First-principles data

crystal & system & functional & remark & log10 of the rate of crossing the barrier in s⁻¹ (from the gas at 1 Torr, per free site, 25 °C) & log10 of the rate of crossing the barrier in s⁻¹ (from the gas at 1 Torr, per free site, 250 °C) & log10 of the rate of crossing the barrier in s⁻¹ (from the gas at 1 Torr, per free site, 600 °C) & log10 of the rate constant of crossing the barrier in s⁻¹ (from the adsorbed state, 25 °C) & log10 of the rate constant of crossing the barrier in s⁻¹ (from the adsorbed state, 250 °C) & log10 of the rate constant of crossing the barrier in s⁻¹ (from the adsorbed state, 600 °C) \\
\hline
Si(111) with a single hydrogen atom chemisorbed on each first-layer silicon atom & etch step (*Si)Si(OH)3 + HCl(g) → *SiH + SiCl(OH)3(g) (HCl breaking the last Si-Si back bond), 1.15 nm² surface cell & transition-state theory on HSE06-D3(BJ)//r2SCAN+rVV10 with a ωB97M-V cluster correction & r2SCAN+rVV10 missed its lab check on barriers & -17.8 & -9.4 & -4.9 & -13.3 & -2.8 & 2.8 \\
a-SiO$_{2}$ (4.1 OH/nm²) & etch step (*O)3SiF + FNO(g) → (*O)2SiF2 + *ONO (FNO breaking the Si-O back bond), at the silicon atom that originally has one 1.58 Å Si-F bond and 1.60, 1.61 and 1.63 Å Si-O bonds, losing the 1.60 Å bond, 1.45 nm² per cell & transition-state theory on HSE06-D3(BJ)//r2SCAN+rVV10 with a CCSD(T) cluster correction & r2SCAN+rVV10 missed its lab check on barriers; a lower path may exist; one patch of a glass that a learned potential made; one site of one small amorphous model; the reference surface relaxed to a lower form; the surface is metastable, as it has a lower form & -2.5 & -0.9 & 0.2 & 1.7 & 5.8 & 7.9 \\